crystal, case, theory, remark, molybdenum–oxygen bond length [Å], Mo-Cl bond length (min) [Å], maximum Mo–Cl bond length [Å], min. Mo-O bond length (to surface) [Å], distance from Mo to the farthest surface O atom bonded to it [Å], height above the topmost non-hydrogen atom of the adsorbate-free surface [Å]
"Mo(110)-(2×1)-O (θ = 1/2, 3-fold hollow sites)", "Mo atom (in Cl3MoO; bonded to O and 3 Cl, and to 2 O of the surface) of reacted MoOCl4 (split into Cl3MoO (on Mo and O) and Cl (on Mo)), θ = 0.89 nm⁻²", r2SCAN+rVV10, other products may be lower, 1.65, 2.30, 2.46, 2.08, 2.35, 1.8